hydrogenated a-SiC containing 42 atom % H (Si<sub>40</sub>C<sub>44</sub>H<sub>60</sub> supercell), reaction Si-H + H2O → Si-OH + H2 of one molecule with one Si-H bond, one 1.49 Å bond chosen for a low-energy final state, first coordination shell 1 H + 3 C around the attacked Si and 1 Si around the leaving H
functional: r2SCAN+rVV10
remark: this method missed its lab check on reaction energies; the glass is a bond-switching model
reaction energy (relative to the gas-phase molecule and pristine glass, by-product in the gas phase, negative if exothermic): -1.06 eV

oxidation by H<sub>2</sub>O<sub>2</sub>(aq) combined with F⁻ of the silicon-germanium bond in the Si(GeH<sub>3</sub>)(OH)<sub>2</sub>-GeH<sub>3</sub> cluster used to model SiGe, microsolvated by 3 additional waters, 1 M etchant with its components preassociated, oxidation via a stepwise route
functional: LC-ωPBE-D3(BJ)/SMD//B3LYP-D4
remark: this method missed its lab check; the change with temperature is unreliable; ωB97M-V's barriers for Ge and SiGe are far above those from measured etch rates
per-bond log10 TST rate (rate in s⁻¹) for 1 M preassociated etchant at T = 80 °C: -2.0

the reaction SiHBr3* → SiBr3* + H* on Si-terminated tetragonal MoSi2(112)
functional: rev-vdW-DF2
remark: this method missed its lab check
activation energy from the adsorbed reactant: 0.39 eV
TS energy vs. gas-phase reactant: -0.12 eV

zincblende AlN with 8.33% B cation substitution, fully relaxed Al<sub>44</sub>B<sub>4</sub>N<sub>48</sub> supercell, one special quasi-random structure
functional: HSE06 on r2SCAN+rVV10 geometries
remark: not checked against measurements
energy above the wurtzite phase: 48.5 meV per formula unit

the gas-phase reaction Mg(SiMe3)2 → Mg(SiMe3) + SiMe3
functional: ωB97M(2)//PBE0-D3(BJ)
remark: not checked against measurements
BDE at 298 K: 223.2 kJ mol⁻¹

monoclinic ordered Hf<sub>0.5</sub>Zr<sub>0.5</sub>O<sub>2</sub> [#7], tungsten-on-hafnium substitution (WHf), atomically ordered alloy, global-minimum geometry for each charge state q
functional: HSE
remark: the supercell may bias an open shell's anisotropy; not checked against measurements
variation in defect formation energy with Fermi level at the top of the valence band, charge state +1, isotropic volume change of -1.5%: -96 meV
variation in defect formation energy with Fermi level at the top of the valence band, charge state +1, isotropic volume change of +1.5%: 83 meV
change in defect formation energy at -2% biaxial strain in the (001) plane for charge state +1, with the Fermi level at the VBM: -184 meV
formation energy change ΔE<sub>form</sub> at the VBM for defect charge +1 (uniaxial stress ∥ [100], -1% strain): -4 meV
formation energy change ΔE<sub>form</sub> at the VBM for defect charge +1 (uniaxial stress ∥ [100], +1% strain): -1 meV

amorphous In-Ga-Zn oxide (In:Ga:Zn = 1:1:2), O atom (bonded to 1 In and 3 Zn; 3.22 Å from the defect) at an O vacancy holding one H (charge +1; as H on metal; the missing O was bonded to 1 Ga and 2 Zn; nearest metals Zn at 1.7 Å, Zn at 1.8 Å, Ga at 2.6 Å, Zn at 3.1 Å and Ga at 3.2 Å)
functional: r²SCAN
remark: not checked against measurements; a learned potential made the glass; without the cell's charged background, about 0.2 eV higher per unit of positive charge; with the core hole its sign may differ
O 1s BE shift (initial state only) vs. mean O BE of the defect-free film: -0.26 eV
initial-state O 1s core-level shift (CLS) from the same atom's binding energy in the pristine structure: -0.05 eV

NF<sub>3</sub> adsorbed on Ru(0001) precovered with 1 ML H in fcc hollows, associative (non-dissociative) adsorption at 0.99 nm⁻²
functional: vdW-DF2
remark: not checked against measurements
adsorption energy E<sub>ads</sub> (negative = exothermic): -0.17 eV

butanal adsorbed on dried amorphous SiO2, with strained, exposed Si and 1.4 free OH per nm², coverage 0.69 per nm², intact
functional: r2SCAN+rVV10
remark: one small patch, and a learned potential made the glass; the surface is metastable, as it has a lower form; at best metastable, as a reacted form is lower in r2SCAN+rVV10
shortest O-Si bond length between adsorbate and surface: 1.84 Å
largest C-C bond length change upon adsorption: 0.041 Å
largest Δd(C-O) on adsorption: 0.034 Å
largest Δd(C-H) on adsorption: -0.017 Å

Zr atom inserted into amorphous TaN, initially placed in the largest voids and relaxed, averaged over sites
functional: RPBE on r2SCAN geometries
remark: the same calculation in r2SCAN missed its lab check; a learned potential made the glass; single hops understate the barrier to diffusion
lowest hopping barrier (single jump): 2.31 eV
E<sub>sol</sub> at the TS of the minimum-barrier hop (vs. bulk Zr): 1.49 eV

amorphous InGaZnO4, O atom (bonded to 3 In; 3.21 Å from the defect) at an O vacancy holding one H (charge -1; as H on metal; the missing O was bonded to 3 In and 1 Zn; nearest metals Zn at 1.6 Å, In at 2.0 Å, In at 2.3 Å, In at 2.5 Å and Ga at 3.6 Å)
functional: r²SCAN
remark: not checked against measurements; a learned potential made the glass; metals trap two of the electrons, and in HSE06 such forms are almost never as stable as charge +1; without the cell's charged background, about 0.2 eV higher per unit of positive charge; with the core hole its sign may differ
O 1s BE shift (initial state only) vs. mean O BE of the defect-free film: -0.38 eV
initial-state O 1s core-level shift (CLS) from the same atom's binding energy in the pristine structure: 0.04 eV

4H-silicon carbide, oxygen–nitrogen complex (OC–NC), 4H polytype, charge 0, spin 1/2, on the hexagonal site of C and the quasi-cubic site of C, about Cs symmetry, nucleus: C with 4 Si at 1.86 to 1.89 Å, 4.46 Å from the atom with the most spin, mean of 2 alike
functional: HSE
remark: this charge is never the stable one
principal ¹³C hyperfine coupling constant of smallest magnitude: 14.9 MHz
A(¹³C) principal value (second largest in magnitude): 14.9 MHz
largest-magnitude principal component of the carbon-13 HFC tensor: 17.0 MHz
core-polarization correction to the ¹³C Fermi-contact hyperfine coupling: -0.28 MHz